compound	symmetry	case	functional	electron effective mass [mₑ]
Zn$_2$ScAl$_3$O$_8$	R$\bar{3}$m, #166	-	PBEsol	0.35
SrGe2Cl6	C2/m	-	SCAN+rVV10	0.61
Na$_2$ZrF$_6$	P$\bar{6}$2m, #189	-	r²SCAN	1.90
β-SrCN$_2$	-	pressure: 2 GPa	rev-vdW-DF2	0.58